Computed values

With PBE, we obtain for TaNbZr2Si4 (space group Pmmm) (at 2.5 GPa) a density of states within about 0.2 eV of the Fermi level of 0.461 states/eV per atom.
Calculations on Si2C3 (space group Imma) (at 3 GPa) with optB86b-vdW (remark: doubtful: the k-mesh, or the interpolation on it, may be too coarse) yield a density of states within about 0.2 eV of the Fermi level of 0.232 states/eV per atom.
Calculations on monoclinic PtNiGe2 (space group #11) ((001) in-plane biaxial strain of +1%) with WC yield a density of states within about 0.2 eV of the Fermi level of 0.375 states/eV per atom.
With r2SCAN, we obtain for PtNi3Al4 (space group P4/mmm) (+5.4% shear strain between [001] and [110]) a density of states within about 0.2 eV of the Fermi level of 0.392 states/eV per atom, an energy relative to the unstrained cell of 12.84 meV/atom and a shear stress of 6.382 GPa.
With optB88-vdW, we obtain for trigonal WSnSe4 (space group #156) a density of states within about 0.2 eV of the Fermi level of 0.275 states/eV per atom.
With r2SCAN, we obtain for a sheet of TaWS2Se2 a density of states within about 0.2 eV of the Fermi level of 0.399 states/eV per atom.
With r2SCAN, we obtain for rock-salt vanadium nitride a density of states within about 0.2 eV of the Fermi level of 0.828 states/eV per atom and a mean Fermi velocity of 4.482 10⁵ m/s.
Calculations on a sheet of TiSiTe with LDA yield a density of states within about 0.2 eV of the Fermi level of 0.403 states/eV per atom.
With PBEsol, we obtain for a sheet of LaTe3 (remark: doubtful) a density of states within about 0.2 eV of the Fermi level of 0.240 states/eV per atom.
With PBE, we obtain for tetragonal SnPb5 (space group #119) (P = 1 GPa) a density of states within about 0.2 eV of the Fermi level of 0.199 states/eV per atom.
With PBEsol, we obtain for trigonal IrPtO4 (space group #164) (under biaxial strain of +1.6% in the (0001) plane, other dimensions fixed) a density of states within about 0.2 eV of the Fermi level of 0.458 states/eV per atom.
With RPBE, we obtain for tetragonal BaPtSi3 (space group #107) (uniaxial strain ε = -1% along [001]) a density of states within about 0.2 eV of the Fermi level of 0.363 states/eV per atom, an energy relative to the unstrained cell of 0.732 meV/atom and a uniaxial stress, positive in tension of -1.091 GPa.
Calculations on monoclinic HfMo4N5 (space group #12) with LDA yield a density of states within about 0.2 eV of the Fermi level of 0.373 states/eV per atom.
Calculations on orthorhombic Fe3Pd5 (space group #25) with PW91 yield a density of states within about 0.2 eV of the Fermi level of 0.804 states/eV per atom, a spin polarisation near the Fermi level of -63.76 % and a largest spin moment on one atom of 3.063 μB.
Calculations on MgHg2SnO5 (space group P3m1) with r2SCAN+D3(BJ) yield a density of states within about 0.2 eV of the Fermi level of 0.450 states/eV per atom.
With PBE, we obtain for hexagonal beryllium (Be) (space group #194) (under biaxial strain of +1.6% in the (0001) plane, other dimensions fixed) a density of states within about 0.2 eV of the Fermi level of 0.069 states/eV per atom.
With PBE, we obtain for trigonal CaCdZnSb2 (space group #156) (under biaxial strain of +2% in the (0001) plane, other dimensions fixed) a density of states within about 0.2 eV of the Fermi level of 0.052 states/eV per atom, an energy relative to the unstrained cell of 6.622 meV/atom and a mean in-plane stress, positive in tension of 1.881 GPa.
With SCAN, we obtain for orthorhombic TaTiSi2 (space group #47) a density of states within about 0.2 eV of the Fermi level of 0.494 states/eV per atom and a mean Fermi velocity of 5.460 10⁵ m/s.
With revPBE, we obtain for trigonal MnRuCo2Pb2 (space group #164) (uniaxial strain ε = +1.5% along [1-100]) a density of states within about 0.2 eV of the Fermi level of 0.564 states/eV per atom, a spin polarisation near the Fermi level of 16.08 % and a largest spin moment on one atom of 3.402 μB.
With PBEsol, we obtain for tetragonal W2Nb2C3 (space group #139) a density of states within about 0.2 eV of the Fermi level of 0.504 states/eV per atom.
Calculations on tetragonal Rh2Cu (space group #140) with PBEsol yield a density of states within about 0.2 eV of the Fermi level of 1.544 states/eV per atom, a spin polarisation near the Fermi level of 2.76 % and a largest spin moment on one atom of 0.683 μB.
Calculations on trigonal Ga3PAsSb (space group #156) with PBE+D3 yield a density of states within about 0.2 eV of the Fermi level of 0.034 states/eV per atom.
With PBEsol, we obtain for C15 Mg2La a density of states within about 0.2 eV of the Fermi level of 0.931 states/eV per atom.
With PBEsol+SOC, we obtain for orthorhombic MoAg (space group #65) a density of states within about 0.2 eV of the Fermi level of 0.676 states/eV per atom.